First-principles data

Formula  Symmetry  Case  Functional  Remark  CBM effective mass [mₑ]
MgZnGa2Al2O8  Imm2  -1.5% biaxial strain in the (001) plane, other dimensions held  PBEsol  -  0.31
Ba3Ti2O7  Imm2  -  PBEsol  doubtful: two programs disagree under PBEsol  0.78
BeAg2SiTe3S  P1  -  PBEsol  doubtful  0.30
Mg3Sn2ZnO6  P4mm  at 1.5 GPa  r²SCAN+D3(BJ)  -  0.32
Ag4Hg2SiGeSe4Te4  C2  -  HSE06  -  0.10
As2O5  P63/mmc  -  r²SCAN+D3(BJ)  -  0.53
C2H7N3O2  P-1  biaxial ε∥ = +1.2%, (010) plane  r2SCAN  -  3.40
BaNb6O16  Amm2  -  r²SCAN+rVV10  doubtful  0.70
Au2SiSe3  Cmc21  -  WC  -  0.39
elpasolite Cs2KGaF6  -  -  HSE06  -  0.47
Hg2Mg3S4Se  R3m  -  SCAN+rVV10  -  0.14
C6H8O4  P1  at 4 GPa  rev-vdW-DF2  doubtful  2.45